Simulation summary

orthorhombic BaCdSe₂ in Pnma by r2SCAN+rVV10 -> calculated bandgap 1.66 eV
tetragonal Fe₄Pt₄Ge in I4/mmm by DFT (r2SCAN) -> calculated bandgap 0.00 eV
tetragonal Sr₄MgTe₅ in I4 by hybrid DFT (HSE06) -> calculated bandgap 2.59 eV
Bi3Mn2SbSeS7 in Cm by hybrid DFT (HSE06) -> calculated bandgap 1.80 eV